DFT results

When CuSbTe (No. 31) is calculated with r²SCAN, the enthalpy of formation is 0.01 eV atom⁻¹. When Os2Si3 (Pbcn) is calculated with r²SCAN, the enthalpy of formation is -0.45 eV atom⁻¹. As measured, it has a formation enthalpy of -49.5 kcal/mol (298 K). We ran r²SCAN on Na2CdTeS (No. 156) and found that its enthalpy of formation is -1.01 eV atom⁻¹. We ran HSE on MgAlON (Pca21) and found that its enthalpy of formation is -2.08 eV atom⁻¹. When KCuZnTe2 (No. 8) (spin-paired calculation) is calculated with r²SCAN+rVV10, the enthalpy of formation is -0.62 eV atom⁻¹. When ScHfRh2 (Fm-3m) is calculated with r²SCAN, the enthalpy of formation is -1.00 eV atom⁻¹. We ran r²SCAN on V2SiO5 (No. 2) and found that its enthalpy of formation is -2.77 eV atom⁻¹. When scheelite-type NaTcO4 is calculated with r²SCAN, the enthalpy of formation is -1.79 eV atom⁻¹. We ran GGA-PBEsol on Dy5AuTl4 (No. 123) and found that its enthalpy of formation is -0.52 eV atom⁻¹. We ran r²SCAN+rVV10 on BiCuTe2 (No. 62) and found that its enthalpy of formation is -0.14 eV atom⁻¹. In the lab, BiCuTe2 (phase not stated) shows a formation enthalpy of -61.3 kJ/mol (298 K, EMF). We ran r²SCAN+rVV10 on Sr3(SH)4S (No. 164) and found that its enthalpy of formation is -1.28 eV atom⁻¹. We ran r²SCAN+rVV10 on Ca2GdO3 (No. 164) and found that its enthalpy of formation is -3.18 eV atom⁻¹.